First-principles data

| Crystal | Space group | Case | Theory | Remark | Result |
|---|---|---|---|---|---|
| Er3SmS6 (3 0 -1) surface | P21/m, No. 11 | top layer S, then 2 S, S and 2 S | DFT-r2SCAN | - | specific surface energy 0.68 J m-2 |
| Y2Se2S | Immm | (010) surface, ending in Y2Se2S over Y2Se2S, from the bulk band edges | r²SCAN+rVV10 | - | ionization potential 5.55 eV |
| YBO2Se | Cmc21, No. 36 | Se_{O} center, Wyck. 4a, frac. coords. 0 0.12 0.52 | r²SCAN with HSE06 band edges | - | ZPL of the conduction-band-to-defect transition (initial charge state +1) 2.58 eV; dFC (electron capture, initial charge state +1) 1.06 eV; mean phonon energy ħω for electron capture at q = +1 37 meV; lower limit of the Huang-Rhys parameter for electron capture at q = +1 28.5; classical barrier for electron capture by multiphonon emission at a center of charge +1 0.54 eV; peak photon energy emitted if electron capture by the +1 charge state is radiative 1.51 eV |
| PoO2 | Fm-3m, No. 225 | V_{O} center, at the chemical potential limit most favorable to the defect | r²SCAN with HSE06 band edges | - | defect formation energy at mid-gap -0.23 eV |
| UScS4 | C2/m, No. 12 | - | r²SCAN+rVV10 | - | out-of-plane distance between a layer's outermost nuclei 2.81 angstrom; single-layer strain on separation from the parent crystal 0.0 %; bulk interlayer spacing 5.81 angstrom; shortest interlayer contact distance d_min 3.72 angstrom |
| Zn0.062Ni0.938O | Fm-3m, No. 225 | randomly substituted solid solution | r²SCAN+U | - | V/N 9.2 Å^3/atom |
| baddeleyite-type HfO2 | - | Lu_{Hf}-Ba_{Hf} associate | DFT-HSE06 | the host may rearrange around Ba_Hf–Lu_Hf(0); the host may rearrange around Ba_Hf(+1); a lower state of Ba_Hf(+1) may be missing | binding energy Eb for Ba_{Hf}^• + Lu_{Hf}′ ⇌ (Ba_{Hf}–Lu_{Hf})^× (energy cost of separating the pair) 0.44 eV |
| Al2S3 (0001) surface | R-3c, No. 167 | top layer Al, then 3 S | DFT-r2SCAN | - | outward shift δz of outer Al atoms with respect to mid-slab -1.86 angstrom |
| Ho2ZnS2O14Te2 (0 0 1) surface | P-1, No. 2 | top layer a half layer of Zn, then O | DFT-r2SCAN | 4f levels left out | E_CBM − ESS (lowest unoccupied surface state) 0.77 eV; direction-averaged surface stress (tensile positive) -0.1 N/m |
| orthorhombic Sr2Si | - | V_{Si} center | r²SCAN with HSE06 band edges | further charges may be stable | N_unpaired (q = +2) 0.00; N_unpaired (q = +1) 1 |
| Sc8CN3 (01-12) surface | R-3m, No. 166 | top layer Sc4N2, then Sc4CN and, on the other side, top layer Sc4CN, then Sc4N2 | DFT-r2SCAN | - | mean surface excess energy per unit area 1.30 J m-2; directionally averaged mean tensile surface stress f 1.7 N/m |
| pyroxene ZnCaGe2O6 | - | Ge_{Zn} center | r²SCAN with HSE06 band edges | - | N_unpaired (q = +2) 0.00; N_unpaired (q = +1) 1; N_unpaired (q = 0) 0.00 |
| Ag3SbSe4 | Pmn21, No. 31 | Sb_{Ag} center, 2a site (0, 0.16, 0), most favorable growth conditions for the defect | r²SCAN+rVV10 with HSE06 band edges | further charges may be stable; From another starting structure this defect rearranged the whole cell, so a lower form exists, its energies are upper limits, and its levels may be wrong | defect formation energy at mid-gap 1.40 eV |
| Ba3P6O6N8 (0001) surface | P-3, No. 147 | top layer a half layer of Ba, then Ba and 3 O, from the bulk band edges | DFT-HSE06 | - | ionization potential 3.82 eV |
| periclase (MgO) | - | V_{Mg}-F_{O} associate | DFT-r2SCAN | - | minimum energy found with respect to the nearest pair for charge -1 and defect–defect distance 3.64 Å 0.77 eV; minimum energy found with respect to the nearest pair for charge -1 and defect–defect distance 4.7 Å 0.69 eV |
| Pt2SnS6 | C2/m | interstitial Sn, in the growth that favours it most | r²SCAN+rVV10 with HSE06 band edges | further charges may be stable | defect formation energy at mid-gap 1.81 eV |
| cubic Laves phase Pt2La (1 1 0) surface | - | top layer a half layer of Pt, then LaPt | DFT-r2SCAN | - | WF 3.59 eV |
| K2Cu3Se4O12 (0 0 1) surface | P-1, No. 2 | top layer Se, then 2 O | DFT-r2SCAN | - | specific surface energy 0.11 J m-2 |
| CdSb2 | Pna21 | (100) surface, ending in CdSb over 2 Sb, from the bulk band edges | DFT-HSE06 | - | ionization potential 4.73 eV |
| Pd3Na2O4 (0 1 1) surface | Immm, No. 71 | top layer Pd, then O | DFT-r2SCAN | - | outward shift δz of outer Pd atoms with respect to mid-slab -0.19 angstrom |
| beta-VAgO3 | Cm, No. 8 | interstitial vanadium | r²SCAN with HSE06 band edges | - | zero-phonon line (ZPL) for hole capture at q = +1 1.58 eV; reorganization energy for hole capture by the q = +1 defect 0.35 eV; ⟨ħω⟩ (h⁺ capture, initial q = +1) 62 meV; ΔEb (classical, nonradiative hole capture, q = +1) 1.10 eV; vertical emission energy for radiative hole capture by the +1 state 1.24 eV; emission bandwidth at 300 K for hole capture by a center of charge +1 0.38 eV |
| ordered AgIn0.5Ga0.5TeSe (1 1 0) surface | C2, No. 5 | top layer Se, then In, from the bulk band edges | r²SCAN+rVV10 | - | ionization potential 5.50 eV |
| gamma-InSe | - | I_{Se} center, 3a site (0, 0, 0.28), most favorable growth conditions for the defect | r²SCAN+rVV10 with HSE06 band edges | - | E_form at the VBM (q = +1) 0.12 eV; E_form at the VBM (q = 0) 1.25 eV; E_form at the VBM (q = -1) 2.74 eV |
| cubic GaAs | - | H_{i}-In_{Ga} associate | DFT-r2SCAN | - | metastable (0/+) thermodynamic transition level above the valence band edge 1.05 eV; metastable (−/0) thermodynamic transition level above the valence band edge 0.28 eV |